Calculated properties

Be1 Fe1 Ni1 Si1(110) surface in F-43m, 9.5-Å-thick slab / PET-OMat-S (machine-learned potential) / surface energy 2.02 J/m²
Ag2CuSn in Pmn21, (100) surface, 9.2 Å film / GGA-PBEsol / surface energy 0.80 J/m²
Cd2HgS2Se in P3m1, (11-20) surface, 8.5 Å film / PET-MAD-S 1.6 (machine-learned potential) / surface energy 0.33 J/m²
In4 Te3(10-11) surface in R-3m, 7.4-Å-thick slab / LDA (remark: doubtful: it includes the strain energy of another functional's geometry) / surface energy 0.48 J/m²
Ga2NAs in P3m1, (11-20) surface, 3.6 Å film / PET-OMat-S (machine-learned potential) / surface energy 0.01 J/m²
MgZrSb2 in R-3m, (11-20) surface, 8.1 Å film / GGA-PBEsol / surface energy 0.85 J/m²
Al1 As3 In2(100) surface in I-4m2, 4.3-Å-thick slab / GGA-PBE / surface energy 0.43 J/m²
Ni1 Pd1 Si2(010) surface in P2_1/m, 3.4-Å-thick slab / GGA-PBEsol / surface energy 1.78 J/m²